Task: estimate the DFT (r2SCAN) result for the (001) surface of Cs3AsTe4 (#62).
Answer: valence band maximum below the vacuum level 4.19 eV

Task: estimate the r²SCAN+rVV10 result for the (0001) surface of PbPTe3 (R-3).
Answer: valence band maximum below the vacuum level 5.36 eV

Task: estimate the DFT (r2SCAN) result for the (10-14) surface of CdHfN2 (R-3m).
Answer: valence band maximum below the vacuum level 4.18 eV

Q: What does DFT (PBEsol) give for the (100) surface of CaGa2O4 (#19)?
A: The valence band maximum below the vacuum level is 5.67 eV.